Simulation summary

At the DD-PBE0 on HSE06 geometries level, C on O's site next to W on Hf's site in monoclinic HfO2 in P21/c (charge -1, spin 1/2, on the O site with 4 Hf at a mean 2.20 Å, about C1 symmetry, nucleus: Hf with 6 O at 2.04 to 2.27 Å and 1 C at 2.26 Å, 3.24 Å from the atom with the most spin) shows a Voronoi atomic spin population ρ of -0.007 electrons.